Simulation summary

Calculations on ZrRu$_3$B in #221 with PBEsol yield a phonon-limited resistivity at 300 K of 11 μΩ cm.
Calculations on In$_4$PAs$_3$ in #121 with r2SCAN yield a transverse speed of sound in a polycrystal of 2.384 km/s and an elastic Debye temperature of 261.2 K.
With SevenNet-l3i5 (machine-learned potential), we obtain for ZrMnAu4 in C2/m a volume of 18 Å³ per atom.
With EAM (force field), we obtain for TiCu3 in Pmmn (-3% uniaxial strain along [010], other dimensions held) a lowest optical phonon at the zone centre (negative if imaginary) of 82.20 cm⁻¹.
With r2SCAN, we obtain for Cd$_2$Zn$_4$S$_2$TeSe$_3$ in #5 (remark: without LO-TO splitting) a highest zone-center phonon of 288 cm⁻¹.
With WC, we obtain for InGa$_2$B$_2$Bi$_5$ in #160 (lattice parameters set to InGa$_2$B$_2$Sb$_5$ values) a density of states within about 0.2 eV of the Fermi level of 0.171 states/eV per atom.
With AM05, we obtain for LiLa$_2$CuO$_2$Se$_2$ in #115 a mean electronic relative permittivity of 7.010, a long-wavelength refractive index (mean over directions) of 2.648 and a birefringence (extraordinary less ordinary index) of -0.168.
With HSE06, we obtain for Ba$_2$SrRuO$_6$ in #87 ((001) in-plane biaxial strain of -1.5%) (remark: not the ground state) a largest spin moment on one atom of 1.163 μB, an energy relative to the unstrained cell of 4.613 meV/atom and a mean in-plane stress, positive in tension of -3.246 GPa.
With PBEsol, we obtain for HfTi3C4 in Cmmm a volume of 11 Å³ per atom.
With WC, we obtain for Y$_2$C in #63 (remark: doubtful: it includes the strain energy of another functional's geometry) an energy relative to the R-3m structure of 87.33 meV/atom.
With r2SCAN, we obtain for TaPd$_2$ in #71 a density of states within about 0.2 eV of the Fermi level of 0.557 states/eV per atom and a mean Fermi velocity of 5.416 10⁵ m/s.
Calculations on VCr3 in Immm with MACE-MPA-0 (machine-learned potential) yield a volume of 12 Å³ per atom.
With r2SCAN, we obtain for Sr2MgBi2 in Cmc21 (remark: without LO-TO splitting) a highest zone-center phonon of 234 cm⁻¹.
With HSE06, we obtain for MgTiTeO6 in P312 a computed band gap of 4.2 eV.
With r²SCAN+D3(BJ), we obtain for Sb$_2$S$_2$Se in #166 ((0001) in-plane biaxial strain of -0.75%) a mean in-plane stress, positive in tension of -0.816 GPa.
Calculations on FeSi-type RuGe with optB88-vdW yield a volume of 15 Å³ per atom.